Calculated properties

| Compound | Symmetry | Case | Method | Remark | Result |
|---|---|---|---|---|---|
| MgRuSn4 | I4/mcm | neutral Ru vacancy, 24-atom cell, from the pure elements | DFT-PBEsol | - | formation energy 2.18 eV |
| LaAlO3 | I4/mcm | Pb_{Al} defect, substitution level 1/8 | DFT-PBEsol | - | cell spin magnetic moment 1 μB; max. atomic spin moment ms 0.161 μB |
| Sc3InAlN5 | I4mm | (110) surface plane, thickness t = 6.7 Å | MS2 | - | EA 2.75 eV |
| HfZrS4 | P2/m | - | SevenNet-l3i5+D3(BJ) (machine-learned potential) | - | ΔEf -1.66 eV per atom |
| MgCdZn2S4 | P3m1 | (11-20) surface plane, thickness t = 9.8 Å | DFT-PBEsol | - | surface energy per unit area 0.46 J m⁻² |
| CdTl3InAs4Se | R3m | - | MACE-MPA-0+D3(BJ) (machine-learned potential) | - | V/N 29.6 A^3/atom |
| Hf2ZrTiO8 | I-4 | neutral Ti vacancy, 48-atom cell | PW91 | - | cell spin magnetic moment 4 μB; max. atomic spin moment ms 0.754 μB |
| Be4ReGa | F-43m | Ge substituting for Ga, 1 in 8 | PET-OMat-S (machine-learned potential) | - | substitutional energy 0.19 eV |
| In3GaSe4 | Pm | - | DFT (LDA) | doubtful: the gap is so narrow that the bands may be crossed or inverted | calculated Eg 0.14 eV |
| BiSeBr | Pnma | - | rev-vdW-DF2 | doubtful: it relaxed to a cell whose proportions differ from the given one's by over 8% | V/N 30.9 A^3/atom |
| Hf3SnS8 | P-3m1 | - | r2SCAN+D3(BJ)-ATM | - | V/N 22.8 A^3/atom |
| InAl5N6 | P3m1 | Ge substituting for In, 1 in 4 | DFT-PBEsol | doubtful | cell spin magnetic moment 0.100 μB; max. atomic spin moment ms 0.006 μB |